Formula	Symmetry	Case	Theory	Remark	Result
PbZnTe2	R3m	-	RPBE	-	harmonic mean of the directional hole effective masses 0.437 m_e
ordered LiTa0.5Nb0.5O3	C2	(100) plane strained biaxially by -1%	DFT (LDA)	doubtful	harmonic mean of the directional hole effective masses 1.396 m_e
La4Si3O12	R-3	-	TPSS	doubtful	harmonic mean of the directional hole effective masses 2.430 m_e
lithium bismuth lead oxide LiBiPb2O6	R3	(0001) plane strained biaxially by -1.5%	DFT (PBEsol)	-	harmonic mean of the directional hole effective masses 1.994 m_e; strain energy 3.740 meV per atom; average in-plane stress (σ_xx + σ_yy)/2 (tensile > 0) -2.603 GPa
aluminum nitride AlN	-	-	mBJ	-	harmonic mean of the directional hole effective masses 0.768 m_e
HfSnSSe3	P3m1	-	DFT (PBEsol)	-	harmonic mean of the directional hole effective masses 0.561 m_e
molybdenum oxide MoO3	-	nanosheet, strained +3% along both in-plane axes	DFT (PBEsol)	-	harmonic mean of the directional hole effective masses 1.292 m_e; strain energy 13.95 meV per atom; mean in-plane 2D stress (positive = tensile) 4.074 N/m
ordered BaZr0.5Ti0.5O3	Fm-3m	(001) plane strained biaxially by +1.5%	SCAN	doubtful	harmonic mean of the directional hole effective masses 1.270 m_e
tantalum oxide Ta2O5	Pmm2	uniaxial [100] strain of -1%	DFT (PBEsol)	-	harmonic mean of the directional hole effective masses 1.839 m_e
In2AlGaSe6	Cm	-	DFT (PBE)	-	harmonic mean of the directional hole effective masses 0.812 m_e
scandium indium gallium nitride ScInGaN3	P3m1	-	DFT (PBEsol)	doubtful	harmonic mean of the directional hole effective masses 0.681 m_e
ordered CuIn0.5Ga0.5O2	P-3m1	at 12 GPa	PW91	doubtful	harmonic mean of the directional hole effective masses 2.945 m_e
indium gallium aluminum phosphide InGa3Al2P6	Pm	uniaxial [010] strain of +1%	DFT (PBE)	doubtful	harmonic mean of the directional hole effective masses 0.251 m_e
indium aluminum oxide InAlO3	P6_3/mmc	-	DFT (PBEsol)	-	harmonic mean of the directional hole effective masses 1.432 m_e
cadmium aluminum sulfide CdAl2S4	Fd-3m	same cell size and shape as ZnAl2S4	DFT (PBEsol)	-	harmonic mean of the directional hole effective masses 0.590 m_e
ZnSnO3	R3c	+1.5% uniaxial strain along [0001]	DFT (PBE)	doubtful	harmonic mean of the directional hole effective masses 2.141 m_e